Computed values

r²SCAN predicts that Ta2V3Mo (space group R-3m) has a crystallographic density D_x of 10.96 g cm⁻³, a ⟨d_NN⟩ of 2.675 Å, a cell parameter a of 5.097 Å, a length of lattice vector c of 12.34 Å and an average Mo-site bond length (6 nearest neighbors) of 2.528 Å.

optB88-vdW predicts that Co4CuAgAl2 (space group Cmmm) has a mean density of states in a window of roughly ±0.2 eV centred on E_F of 1.249 states/eV per atom, a spin polarisation near the Fermi level of -72.52 % and a largest on-site spin moment of 1.006 μ_B.

HSE gives CuAlTe2 (space group I-42d) (-0.8% biaxial strain in the (001) plane) a calculated lowest direct bandgap of 2.273 eV, an E_strained − E_unstrained of 0.792 meV/atom and a half-trace of the in-plane stress tensor (compression negative) of -0.572 GPa. Experiment gives unstrained CuAlTe2 (chalcopyrite, I-42d) a band gap of 2.06 eV (300 K).

rSCAN predicts that kesterite CuAgZnSnS4 (remark: doubtful: it includes the strain energy of another functional's geometry) has a formation energy from the elements of -0.54 eV atom⁻¹.

r²SCAN predicts that L12 Mn3Ge (under biaxial strain of +2% in the (001) plane, other dimensions fixed) has a ⟨d_NN⟩ of 2.702 Å, a minimum distance from Ge to its nearest neighbors of 2.702 Å and a distance from Ge to its farthest first-shell neighbor of 2.729 Å.

HISS gives CaNiZnAl2 (space group I4mm, #107) an average volume per atom of 18.2 Å^3/atom.

r²SCAN gives Sc2ZnIn (space group Fm-3m, #225) a lowest optical phonon frequency at Γ (imaginary shown as negative) of 127.6 cm-1.

r²SCAN gives GaAl4N5 (space group I4/m, #87) (at a pressure of 4 GPa) a relative change in volume ΔV/V_0 of -1.419 %.

r²SCAN gives Mg2AgAlSe4 (space group I-42m) (+2.4% biaxial strain in the (001) plane) (remark: without LO-TO splitting) a highest phonon wavenumber at q = 0 (without LO–TO splitting) of 352 cm-1.

DFT-LDA predicts that L21 TiFe2Ge (in the TiFe2Si lattice) has a lowest optical phonon frequency at Γ (imaginary shown as negative) of 289.5 cm-1.

PET-OMat-S (machine-learned potential) predicts that NbW3TiC5 (space group P3m1, #156) (remark: without LO-TO splitting) has a highest phonon wavenumber at q = 0 (without LO–TO splitting) of 725 cm-1.

AM05 gives AlBN2 (space group P3m1) an average volume per atom of 8.2 Å^3/atom.

MS-B86bl predicts that Sr3AsClBr2 (space group P4/mmm, #123) has a harmonic mean of the directional hole effective masses of 0.459 m₀.

GLLB-SC gives wurtzite AlAs a calculated lowest direct bandgap of 3.123 eV. Experiment gives AlAs (F-43m) a smallest direct gap of 3.01 eV (300 K).

HSE12s predicts that Ti5Si (space group R32, #155) has a mean density of states in a window of roughly ±0.2 eV centred on E_F of 0.507 states/eV per atom.

HSE predicts that rock-salt KF (+0.8% (111) biaxial strain) has a calculated lowest direct bandgap of 8.026 eV, an E_strained − E_unstrained of 0.265 meV/atom and a half-trace of the in-plane stress tensor (compression negative) of 0.411 GPa. As measured, unstrained KF (rock salt, Fm-3m) has a band gap of 10.8 eV (mostly low-temperature values).